Simulation summary

| Formula | System | Method | Remark | Shortest distance across the vacancy, Si-Si (charge state 0) [Å] |
|---|---|---|---|---|
| Si vacancy near the HfO2/Si(001) interface | 1.7 Å into the Si from interface 1, the upper (001) face of Si against HfO2, at a site bonded to 4 Si | hybrid DFT (HSE06) | one site in one model; the defect moves or rebonds away from this site | 2.37 |